Relaxed structures from a DFT study of Mg on Ga's site next to Te on P's site in GaP (F-43m)

They can include metastable forms and reference structures, such as a clean host or a free molecule. Learned potentials proposed many of the starting structures, and made any amorphous part.

A periodic cell (Ga127MgP127Te), relaxed in HSE06:
256
Lattice="-10.9302 10.9302 10.9302 10.9302 -10.9302 10.9302 10.9302 10.9302 -10.9302" pbc="T T T"
Mg 10.748 10.748 -10.748
Ga 10.959 8.167 -8.166
Ga 8.166 10.959 -8.166
P 6.833 6.833 -6.832
P 12.301 6.798 -6.798
P 9.564 9.564 -6.839
P 6.798 12.301 -6.798
Ga 5.468 5.468 -5.468
Ga 16.391 5.466 -5.465
Ga 8.202 8.202 -5.47
Ga 13.665 8.192 -5.459
Ga 10.926 10.926 -5.468
Ga 8.192 13.665 -5.459
Ga 5.465 16.391 -5.465
Ga 10.931 5.446 -5.446
Ga 5.446 10.931 -5.446
P 6.834 4.101 -4.1
P 12.297 4.086 -4.086
P 17.756 4.1 -4.1
P 4.101 6.834 -4.1
P 9.564 6.831 -4.099
P 6.831 9.564 -4.099
P 12.295 9.563 -4.1
P 4.086 12.297 -4.086
P 9.563 12.295 -4.1
P 4.1 17.756 -4.1
Ga 5.482 2.729 -2.729
Ga 10.931 2.725 -2.725
Ga 16.393 2.73 -2.73
Ga 2.729 5.482 -2.729
Ga 8.202 5.468 -2.733
Ga 13.662 5.462 -2.729
Ga 5.468 8.202 -2.733
Ga 10.93 8.197 -2.734
Ga 2.725 10.931 -2.725
Ga 8.197 10.93 -2.734
Ga 5.462 13.662 -2.729
Ga 2.73 16.393 -2.73
Te 1.39 1.39 -1.389
P 6.84 1.365 -1.365
P 12.298 1.363 -1.363
P 17.758 1.366 -1.366
P 4.145 4.145 -1.371
P 9.565 4.099 -1.366
P 15.027 4.099 -1.365
P 1.365 6.84 -1.365
P 6.85 6.85 -1.369
P 12.295 6.832 -1.367
P 4.099 9.565 -1.366
P 9.568 9.568 -1.369
P 1.363 12.298 -1.363
P 6.832 12.295 -1.367
P 4.099 15.027 -1.365
P 1.366 17.758 -1.366
Ga 5.477 0.003 -0.002
Ga 10.931 0 0
Ga 16.399 -0.004 0.005
Ga 8.203 2.736 0.004
Ga 13.665 2.729 0
Ga 19.092 2.744 0.025
Ga 0.002 5.477 -0.002
Ga 5.5 5.5 0.007
Ga 10.932 5.465 0
Ga 16.377 5.478 0.002
Ga 2.736 8.203 0.004
Ga 8.209 8.209 0.002
Ga 13.656 8.203 -0.001
Ga 0 10.931 0
Ga 5.465 10.932 0
Ga 2.729 13.665 0
Ga 8.202 13.656 -0.001
Ga -0.004 16.399 0.005
Ga 5.478 16.377 0.002
Ga 2.744 19.092 0.025
Ga 2.887 2.887 0.148
P 6.831 -1.369 1.369
P 12.299 -1.362 1.362
P 17.769 -1.366 1.367
P 4.132 1.355 1.409
P 9.564 1.363 1.365
P 15.03 1.365 1.368
P 1.355 4.133 1.409
P 6.837 4.102 1.37
P 12.295 4.093 1.361
P 17.732 4.124 1.371
P -1.369 6.831 1.369
P 4.102 6.837 1.37
P 9.565 6.832 1.366
P 15.017 6.84 1.366
P 1.363 9.564 1.365
P 6.832 9.565 1.366
P -1.362 12.299 1.362
P 4.093 12.295 1.361
P 1.365 15.03 1.368
P 6.84 15.017 1.366
P 4.124 17.732 1.371
P -1.366 17.769 1.367
P 1.454 -1.455 1.455
P -1.455 1.454 1.455
Ga 5.464 -2.737 2.738
Ga 10.929 -2.721 2.721
Ga 16.4 -2.728 2.729
Ga 8.198 -0.001 2.733
Ga 13.665 0 2.734
Ga 10.932 2.725 2.728
Ga 16.39 2.734 2.738
Ga -2.737 5.464 2.738
Ga 8.202 5.467 2.735
Ga 13.661 5.457 2.725
Ga -0.001 8.198 2.733
Ga 5.467 8.202 2.735
Ga 10.93 8.197 2.732
Ga -2.721 10.929 2.721
Ga 2.725 10.932 2.728
Ga 8.197 10.93 2.732
Ga 0 13.665 2.734
Ga 5.457 13.661 2.725
Ga -2.728 16.4 2.729
Ga 2.734 16.39 2.738
Ga 2.744 -0.025 2.769
Ga -0.025 2.744 2.769
Ga 5.491 2.736 2.76
Ga 2.736 5.491 2.761
P 6.834 -4.101 4.101
P 12.3 -4.08 4.081
P 4.124 -1.371 4.128
P 9.564 -1.365 4.098
P 15.03 -1.366 4.1
P 1.366 1.366 4.103
P 6.846 1.361 4.115
P 12.297 1.365 4.099
P -1.371 4.124 4.128
P 4.1 4.1 4.105
P 9.564 4.087 4.09
P 15.023 4.099 4.101
P -4.101 6.834 4.101
P 1.361 6.846 4.115
P 6.829 6.829 4.097
P 12.292 6.815 4.085
P -1.365 9.564 4.098
P 4.087 9.564 4.09
P 9.561 9.561 4.1
P -4.08 12.3 4.081
P 1.365 12.297 4.099
P 6.815 12.291 4.085
P -1.366 15.03 4.1
P 4.099 15.023 4.101
Ga 10.923 -5.43 5.43
Ga 13.666 8.17 5.439
Ga -5.43 10.923 5.43
Ga 8.17 13.666 5.439
Ga 8.195 -2.728 5.464
Ga 13.663 -2.728 5.463
Ga 5.478 -0.002 5.484
Ga 10.93 0.001 5.465
Ga 2.73 2.73 5.467
Ga 8.206 2.731 5.473
Ga 13.66 2.731 5.468
Ga 10.928 5.446 5.452
Ga -0.002 5.478 5.484
Ga 5.465 5.465 5.47
Ga -2.728 8.195 5.464
Ga 2.731 8.206 5.473
Ga 8.193 8.193 5.466
Ga 0.001 10.93 5.465
Ga 5.446 10.928 5.452
Ga -2.728 13.663 5.463
Ga 2.731 13.66 5.468
P 12.302 -6.786 6.786
P 4.099 -4.101 6.838
P 9.56 -4.093 6.829
P 6.84 -1.366 6.844
P 12.296 -1.365 6.832
P 4.099 1.365 6.834
P 9.569 1.365 6.838
P -4.101 4.099 6.838
P 1.365 4.099 6.834
P 6.829 4.093 6.831
P 12.296 4.097 6.832
P -1.366 6.84 6.844
P 4.093 6.829 6.831
P 9.56 6.802 6.806
P 12.285 9.521 6.798
P -4.093 9.56 6.829
P 1.365 9.569 6.838
P 6.802 9.56 6.806
P -6.786 12.302 6.786
P -1.365 12.296 6.832
P 4.097 12.296 6.832
P 9.521 12.285 6.798
Ga 10.783 -8.043 8.043
Ga -8.043 10.783 8.043
Ga 8.17 -5.439 8.195
Ga 5.457 -2.725 8.199
Ga 10.927 -2.727 8.194
Ga 2.729 0 8.195
Ga 8.203 0.002 8.205
Ga 0 2.729 8.195
Ga 5.462 2.729 8.199
Ga 10.93 2.735 8.202
Ga -2.725 5.457 8.199
Ga 2.729 5.462 8.199
Ga 8.192 5.459 8.196
Ga -5.439 8.17 8.195
Ga 0.002 8.203 8.205
Ga 5.459 8.192 8.196
Ga 10.905 8.162 8.187
Ga -2.727 10.927 8.194
Ga 2.735 10.93 8.202
Ga 8.162 10.905 8.187
P 9.475 9.475 9.476
P 9.521 -6.798 9.576
P 6.815 -4.085 9.569
P 4.093 -1.361 9.565
P 9.566 -1.367 9.568
P 1.363 1.363 9.563
P 6.832 1.367 9.566
P -1.361 4.093 9.565
P 4.086 4.086 9.564
P 9.563 4.1 9.565
P -4.085 6.815 9.569
P 1.367 6.832 9.566
P 6.798 6.798 9.56
P -6.798 9.522 9.576
P -1.367 9.566 9.568
P 4.1 9.563 9.565
Ga 8.197 -2.732 10.931
Ga 0 0 10.929
Ga 5.465 0 10.929
Ga 2.725 2.725 10.929
Ga 8.197 2.735 10.93
Ga 5.446 5.446 10.93
Ga 0 5.465 10.929
Ga -2.732 8.197 10.931
Ga 2.735 8.197 10.93
Ga 8.167 8.167 10.902
P 1.363 -1.364 12.297
P 6.832 -1.366 12.295
P -1.365 1.363 12.297
P 4.099 1.366 12.296
P 1.366 4.099 12.296
P 6.831 4.1 12.297
P -1.366 6.832 12.295
P 4.1 6.831 12.297
Ga 5.467 -2.735 13.658
Ga 2.736 -0.004 13.658
Ga -0.004 2.736 13.658
Ga 5.468 2.733 13.658
Ga -2.735 5.467 13.658
Ga 2.733 5.468 13.658
P 4.102 -1.37 15.024
P 1.365 1.365 15.02
P -1.37 4.102 15.024
P 4.101 4.101 15.026
Ga 0.002 0.002 16.384
Ga 2.729 2.73 16.378

A periodic cell (Ga127MgP127Te), relaxed in DD-r2SCAN (10.7% exact exchange):
256
Lattice="-10.8878 10.8878 10.8878 10.8878 -10.8878 10.8878 10.8878 10.8878 -10.8878" pbc="T T T"
Mg 10.706 10.707 -10.707
Ga 10.916 8.134 -8.134
Ga 8.134 10.916 -8.134
P 6.806 6.806 -6.806
P 12.253 6.771 -6.771
P 9.526 9.527 -6.812
P 6.77 12.253 -6.771
Ga 5.446 5.447 -5.447
Ga 10.888 5.425 -5.425
Ga 16.327 5.445 -5.444
Ga 8.17 8.17 -5.449
Ga 13.611 8.161 -5.438
Ga 5.424 10.889 -5.425
Ga 10.883 10.884 -5.447
Ga 8.16 13.612 -5.438
Ga 5.444 16.328 -5.444
P 6.808 4.085 -4.085
P 12.249 4.07 -4.07
P 17.687 4.085 -4.084
P 4.085 6.808 -4.085
P 9.526 6.805 -4.084
P 6.804 9.527 -4.084
P 12.247 9.526 -4.084
P 4.07 12.25 -4.07
P 9.525 12.248 -4.084
P 4.084 17.687 -4.084
Ga 5.461 2.719 -2.719
Ga 10.889 2.715 -2.714
Ga 16.329 2.72 -2.72
Ga 8.17 5.447 -2.722
Ga 13.608 5.441 -2.719
Ga 2.719 5.461 -2.719
Ga 5.446 8.171 -2.722
Ga 10.888 8.165 -2.724
Ga 2.714 10.889 -2.714
Ga 8.165 10.888 -2.724
Ga 5.441 13.609 -2.719
Ga 2.719 16.33 -2.72
Te 1.385 1.386 -1.386
P 6.813 1.36 -1.36
P 12.25 1.358 -1.358
P 17.689 1.361 -1.361
P 4.129 4.13 -1.366
P 9.527 4.083 -1.361
P 14.969 4.083 -1.36
P 1.36 6.814 -1.36
P 6.823 6.824 -1.364
P 12.247 6.805 -1.362
P 4.083 9.528 -1.361
P 9.531 9.532 -1.364
P 6.805 12.248 -1.362
P 1.357 12.251 -1.358
P 4.082 14.969 -1.36
P 1.361 17.689 -1.361
Ga 5.455 0.003 -0.002
Ga 10.889 0.001 -0.001
Ga 16.335 -0.004 0.004
Ga 8.171 2.726 0.003
Ga 13.612 2.718 0
Ga 19.017 2.735 0.025
Ga 10.889 5.444 0
Ga 0.002 5.456 -0.002
Ga 5.479 5.48 0.007
Ga 16.312 5.458 0.002
Ga 2.725 8.171 0.003
Ga 8.177 8.178 0.001
Ga 13.602 8.171 -0.002
Ga 0 10.889 -0.001
Ga 5.444 10.889 0
Ga 2.718 13.613 0
Ga 8.171 13.603 -0.002
Ga -0.005 16.335 0.004
Ga 5.457 16.313 0.002
Ga 2.734 19.017 0.025
Ga 2.877 2.877 0.148
P 6.804 -1.364 1.364
P 12.251 -1.356 1.356
P 17.7 -1.361 1.361
P 4.117 1.35 1.404
P 9.526 1.358 1.359
P 14.972 1.36 1.362
P 1.349 4.117 1.404
P 6.81 4.086 1.365
P 12.248 4.077 1.356
P 17.662 4.11 1.365
P -1.364 6.805 1.364
P 4.086 6.811 1.365
P 9.528 6.806 1.36
P 14.958 6.814 1.361
P 1.357 9.527 1.359
P 6.806 9.529 1.36
P 4.077 12.248 1.356
P -1.357 12.252 1.356
P 1.36 14.972 1.362
P 6.814 14.959 1.361
P -1.361 17.701 1.361
P 4.109 17.663 1.365
P 1.451 -1.451 1.452
P -1.452 1.451 1.452
Ga 5.443 -2.727 2.727
Ga 10.886 -2.71 2.71
Ga 16.336 -2.718 2.718
Ga 8.166 0 2.723
Ga 13.612 0.001 2.723
Ga 5.47 2.726 2.75
Ga 10.889 2.715 2.717
Ga 16.326 2.724 2.728
Ga -2.727 5.443 2.727
Ga 8.17 5.446 2.724
Ga 13.608 5.436 2.714
Ga 2.725 5.471 2.75
Ga -0.001 8.167 2.723
Ga 5.445 8.171 2.724
Ga 10.887 8.166 2.721
Ga -2.711 10.887 2.71
Ga 2.714 10.89 2.717
Ga 8.165 10.888 2.721
Ga 0 13.612 2.723
Ga 5.436 13.609 2.714
Ga -2.718 16.337 2.718
Ga 2.724 16.326 2.728
Ga 2.734 -0.025 2.758
Ga -0.025 2.735 2.758
P 6.807 -4.085 4.085
P 12.251 -4.064 4.064
P 4.109 -1.365 4.113
P 9.527 -1.359 4.082
P 14.971 -1.361 4.084
P 1.361 1.361 4.087
P 6.819 1.356 4.099
P 12.249 1.36 4.083
P -1.366 4.11 4.113
P 4.084 4.085 4.088
P 9.527 4.071 4.074
P 14.964 4.084 4.085
P -4.085 6.808 4.085
P 1.356 6.82 4.099
P 6.802 6.803 4.08
P 12.244 6.789 4.068
P -1.36 9.528 4.082
P 4.07 9.527 4.074
P 9.524 9.524 4.083
P 1.359 12.25 4.083
P 6.788 12.244 4.068
P -4.064 12.252 4.064
P -1.361 14.972 4.084
P 4.083 14.965 4.085
Ga 10.881 -5.408 5.408
Ga 8.163 -2.717 5.442
Ga 13.61 -2.717 5.441
Ga 10.888 0.002 5.444
Ga 2.719 2.72 5.446
Ga 13.606 2.721 5.447
Ga 5.444 5.445 5.448
Ga 10.885 5.425 5.43
Ga 13.613 8.138 5.417
Ga -2.717 8.164 5.442
Ga 8.161 8.161 5.445
Ga -5.409 10.881 5.408
Ga 0.001 10.888 5.444
Ga 5.424 10.886 5.43
Ga -2.717 13.61 5.441
Ga 2.721 13.607 5.447
Ga 8.137 13.613 5.417
Ga 5.457 -0.002 5.463
Ga 8.174 2.721 5.452
Ga -0.002 5.458 5.463
Ga 2.72 8.174 5.452
P 12.253 -6.758 6.758
P 4.083 -4.085 6.811
P 9.523 -4.077 6.802
P 6.814 -1.361 6.817
P 12.248 -1.36 6.805
P 4.082 1.36 6.807
P 9.532 1.36 6.811
P -4.086 4.084 6.811
P 1.36 4.083 6.807
P 6.802 4.077 6.804
P 12.248 4.081 6.805
P -1.361 6.814 6.817
P 4.076 6.803 6.804
P 9.522 6.775 6.778
P -4.078 9.523 6.802
P 1.36 9.532 6.811
P 6.775 9.523 6.778
P 12.237 9.484 6.771
P -1.36 12.249 6.805
P 4.081 12.248 6.805
P 9.484 12.238 6.771
P -6.759 12.254 6.758
Ga 10.739 -8.01 8.011
Ga -8.011 10.74 8.011
Ga 8.137 -5.417 8.163
Ga 5.436 -2.714 8.167
Ga 10.884 -2.717 8.162
Ga 2.718 0 8.163
Ga 8.171 0.002 8.173
Ga 0 2.718 8.163
Ga 5.441 2.719 8.167
Ga 10.887 2.725 8.17
Ga -2.714 5.436 8.167
Ga 2.719 5.441 8.167
Ga 8.16 5.438 8.164
Ga -5.417 8.138 8.163
Ga 10.863 8.13 8.154
Ga 0.001 8.171 8.173
Ga 5.438 8.161 8.164
Ga -2.717 10.885 8.162
Ga 2.724 10.888 8.17
Ga 8.129 10.863 8.154
P 9.436 9.436 9.437
P 9.484 -6.77 9.538
P 6.788 -4.068 9.532
P 4.077 -1.355 9.528
P 9.528 -1.361 9.53
P 1.357 1.358 9.525
P 6.805 1.362 9.528
P -1.356 4.077 9.528
P 4.07 4.07 9.526
P 9.525 4.085 9.528
P -4.069 6.789 9.532
P 1.361 6.805 9.528
P 6.77 6.771 9.522
P -6.771 9.484 9.538
P -1.362 9.529 9.53
P 4.084 9.526 9.528
Ga 8.165 -2.721 10.888
Ga 0 0.001 10.887
Ga 5.444 0 10.886
Ga 2.714 2.715 10.887
Ga 8.165 2.724 10.888
Ga 0 5.444 10.886
Ga 5.424 5.425 10.887
Ga 8.134 8.134 10.86
Ga -2.722 8.166 10.888
Ga 2.724 8.165 10.888
P 1.357 -1.359 12.249
P 6.806 -1.36 12.247
P -1.359 1.358 12.249
P 4.083 1.361 12.248
P 1.36 4.083 12.248
P 6.804 4.084 12.249
P -1.361 6.806 12.247
P 4.083 6.805 12.249
Ga 5.445 -2.724 13.605
Ga 2.725 -0.003 13.605
Ga -0.004 2.726 13.605
Ga 5.446 2.723 13.605
Ga -2.724 5.446 13.605
Ga 2.722 5.447 13.605
P 4.086 -1.364 14.965
P 1.36 1.361 14.962
P -1.365 4.086 14.965
P 4.085 4.085 14.968
Ga 0.002 0.003 16.32
Ga 2.719 2.719 16.315

A periodic cell (Ga127MgP127Te), relaxed in r2SCAN:
256
Lattice="-10.9039 10.9039 10.9039 10.9039 -10.9039 10.9039 10.9039 10.9039 -10.9039" pbc="T T T"
Mg 10.721 10.722 -10.721
Ga 10.932 8.146 -8.146
Ga 8.146 10.933 -8.146
P 6.816 6.817 -6.816
P 12.271 6.781 -6.781
P 9.541 9.541 -6.823
P 6.78 12.271 -6.781
Ga 5.454 5.455 -5.455
Ga 16.351 5.453 -5.452
Ga 8.182 8.182 -5.457
Ga 10.899 10.9 -5.455
Ga 5.452 16.352 -5.452
Ga 10.905 5.433 -5.432
Ga 13.631 8.172 -5.446
Ga 5.432 10.905 -5.432
Ga 8.172 13.632 -5.446
P 6.818 4.091 -4.091
P 12.267 4.076 -4.076
P 17.713 4.091 -4.09
P 4.091 6.818 -4.091
P 9.54 6.815 -4.09
P 6.814 9.541 -4.09
P 12.265 9.54 -4.09
P 4.075 12.268 -4.076
P 9.539 12.266 -4.09
P 4.09 17.713 -4.09
Ga 5.469 2.723 -2.723
Ga 10.905 2.719 -2.718
Ga 16.354 2.724 -2.724
Ga 13.628 5.449 -2.723
Ga 2.723 5.469 -2.723
Ga 8.182 5.455 -2.726
Ga 5.454 8.183 -2.726
Ga 10.904 8.177 -2.728
Ga 2.718 10.905 -2.718
Ga 8.177 10.904 -2.728
Ga 5.449 13.629 -2.723
Ga 2.723 16.354 -2.724
Te 1.386 1.386 -1.386
P 6.823 1.363 -1.362
P 12.268 1.36 -1.359
P 17.715 1.363 -1.363
P 4.136 4.136 -1.368
P 9.541 4.089 -1.363
P 14.991 4.089 -1.362
P 1.362 6.824 -1.362
P 6.834 6.834 -1.366
P 12.265 6.815 -1.364
P 4.089 9.542 -1.363
P 9.545 9.546 -1.366
P 1.359 12.269 -1.36
P 6.815 12.266 -1.364
P 4.088 14.991 -1.362
P 1.362 17.716 -1.363
Ga 5.463 0.003 -0.002
Ga 10.905 0.001 -0.001
Ga 16.359 -0.004 0.004
Ga 8.183 2.73 0.003
Ga 13.632 2.722 0
Ga 19.045 2.739 0.025
Ga 0.002 5.464 -0.002
Ga 5.487 5.488 0.007
Ga 10.905 5.452 0
Ga 16.336 5.466 0.002
Ga 2.729 8.183 0.003
Ga 8.189 8.19 0.001
Ga 13.622 8.183 -0.002
Ga 0 10.905 -0.001
Ga 5.452 10.906 0
Ga 2.722 13.633 0
Ga 8.183 13.623 -0.002
Ga 5.465 16.337 0.002
Ga -0.005 16.359 0.004
Ga 2.738 19.045 0.025
Ga 2.882 2.883 0.149
P 6.814 -1.366 1.366
P 12.269 -1.358 1.358
P 17.726 -1.363 1.363
P 4.123 1.352 1.406
P 9.54 1.36 1.361
P 14.994 1.362 1.364
P 1.351 4.124 1.406
P 6.82 4.092 1.367
P 12.266 4.083 1.358
P 17.688 4.116 1.367
P -1.366 6.815 1.366
P 4.092 6.821 1.367
P 9.542 6.816 1.362
P 14.98 6.824 1.363
P 1.359 9.541 1.361
P 6.816 9.543 1.362
P -1.359 12.27 1.358
P 4.083 12.266 1.358
P 1.362 14.994 1.364
P 6.824 14.98 1.363
P -1.363 17.727 1.363
P 4.115 17.689 1.367
P 1.453 -1.454 1.454
P -1.454 1.454 1.454
Ga 5.451 -2.731 2.731
Ga 10.902 -2.714 2.714
Ga 16.361 -2.721 2.722
Ga 8.178 0 2.727
Ga 13.632 0.001 2.727
Ga 10.905 2.719 2.721
Ga 16.35 2.728 2.732
Ga 13.628 5.444 2.718
Ga -2.731 5.452 2.731
Ga 8.182 5.454 2.728
Ga -0.001 8.179 2.727
Ga 5.453 8.183 2.728
Ga 10.903 8.178 2.725
Ga -2.715 10.903 2.714
Ga 2.718 10.906 2.721
Ga 8.177 10.904 2.725
Ga 0 13.632 2.727
Ga 5.444 13.628 2.718
Ga -2.722 16.361 2.722
Ga 2.728 16.35 2.732
Ga 2.738 -0.025 2.763
Ga -0.026 2.739 2.763
Ga 5.479 2.73 2.754
Ga 2.729 5.479 2.754
P 6.817 -4.091 4.091
P 12.269 -4.07 4.07
P 4.115 -1.367 4.119
P 9.541 -1.361 4.088
P 14.993 -1.363 4.089
P 1.362 1.363 4.092
P 6.829 1.358 4.106
P 12.267 1.362 4.089
P -1.368 4.116 4.119
P 4.09 4.091 4.095
P 9.541 4.077 4.08
P 14.986 4.09 4.091
P -4.091 6.818 4.091
P 1.358 6.83 4.106
P 6.812 6.813 4.086
P 12.262 6.799 4.074
P -1.362 9.542 4.088
P 4.076 9.541 4.08
P 9.538 9.538 4.09
P -4.07 12.27 4.07
P 1.361 12.268 4.089
P 6.798 12.262 4.074
P -1.363 14.994 4.089
P 4.089 14.987 4.091
Ga 10.897 -5.416 5.416
Ga 13.63 -2.721 5.449
Ga 10.901 5.433 5.438
Ga 13.633 8.15 5.425
Ga -5.416 10.897 5.416
Ga 5.432 10.902 5.438
Ga -2.721 13.63 5.449
Ga 8.149 13.633 5.425
Ga 8.175 -2.721 5.45
Ga 5.465 -0.002 5.471
Ga 10.904 0.002 5.452
Ga 2.723 2.724 5.454
Ga 8.186 2.725 5.46
Ga 13.626 2.725 5.455
Ga -0.003 5.466 5.471
Ga 5.452 5.453 5.456
Ga -2.721 8.176 5.45
Ga 2.724 8.186 5.46
Ga 8.173 8.173 5.453
Ga 0.001 10.904 5.452
Ga 2.725 13.627 5.455
P 12.272 -6.768 6.768
P 4.089 -4.091 6.821
P 9.537 -4.083 6.812
P 6.824 -1.363 6.828
P 12.266 -1.362 6.815
P 4.088 1.362 6.817
P 9.546 1.362 6.821
P -4.092 4.09 6.821
P 1.362 4.089 6.817
P 6.812 4.083 6.814
P 12.265 4.087 6.815
P -1.363 6.825 6.828
P 4.082 6.813 6.814
P 9.536 6.785 6.788
P -4.084 9.537 6.812
P 1.362 9.546 6.821
P 6.784 9.537 6.788
P 12.255 9.498 6.78
P -6.768 12.272 6.768
P -1.362 12.267 6.815
P 4.087 12.266 6.815
P 9.497 12.256 6.78
Ga 10.755 -8.021 8.022
Ga -8.022 10.755 8.022
Ga 8.149 -5.425 8.175
Ga 5.444 -2.717 8.179
Ga 10.9 -2.721 8.174
Ga 2.722 0 8.175
Ga 8.183 0.002 8.185
Ga 0 2.722 8.175
Ga 5.449 2.723 8.179
Ga 10.903 2.729 8.182
Ga -2.718 5.444 8.179
Ga 2.722 5.449 8.179
Ga 8.172 5.446 8.176
Ga -5.425 8.15 8.175
Ga 10.878 8.141 8.165
Ga 0.001 8.183 8.185
Ga 5.446 8.173 8.176
Ga -2.721 10.901 8.174
Ga 2.728 10.904 8.182
Ga 8.141 10.879 8.165
P 6.798 -4.074 9.546
P 4.083 -1.357 9.542
P 9.543 -1.363 9.545
P 1.359 1.36 9.539
P 6.815 1.364 9.542
P -1.358 4.083 9.542
P 4.075 4.076 9.54
P 9.539 4.091 9.542
P -4.075 6.799 9.546
P 1.363 6.815 9.542
P 6.78 6.781 9.537
P -1.364 9.543 9.545
P 4.09 9.54 9.542
P 9.45 9.45 9.451
P 9.497 -6.78 9.552
P -6.781 9.498 9.552
Ga 8.177 -2.725 10.904
Ga 0 0.001 10.903
Ga 5.452 0 10.902
Ga 2.718 2.719 10.903
Ga 8.177 2.728 10.904
Ga 5.432 5.433 10.903
Ga 0 5.452 10.902
Ga 8.146 8.146 10.875
Ga -2.726 8.178 10.904
Ga 2.728 8.177 10.904
P 1.359 -1.361 12.267
P 6.816 -1.362 12.265
P -1.361 1.36 12.267
P 4.089 1.363 12.266
P 1.362 4.089 12.266
P 6.814 4.09 12.267
P -1.363 6.816 12.265
P 4.09 6.815 12.267
Ga 5.453 -2.728 13.625
Ga 2.729 -0.003 13.625
Ga -0.004 2.73 13.625
Ga 5.454 2.727 13.625
Ga -2.728 5.454 13.625
Ga 2.726 5.455 13.625
P 4.092 -1.366 14.987
P 1.362 1.363 14.984
P -1.367 4.092 14.987
P 4.091 4.091 14.99
Ga 0.002 0.003 16.344
Ga 2.723 2.723 16.339
